| Compound | Case | Functional | Remark | Thermodynamic charge-state transition energy (0/-1) measured from the valence band top of amorphous InGa3Zn2O8 [eV] |
|---|---|---|---|---|
| Zn_Hf near the a-HfO2/a-InGa3Zn2O8 interface | 0.9 Å into the amorphous HfO2 from interface 2, at a site bonded to 6 O | HISS | one site in one model; a metastable level in HSE06; involves a charge at which the stack's own anions bond to each other; the same calculation in HSE06 missed its lab check | 2.71 |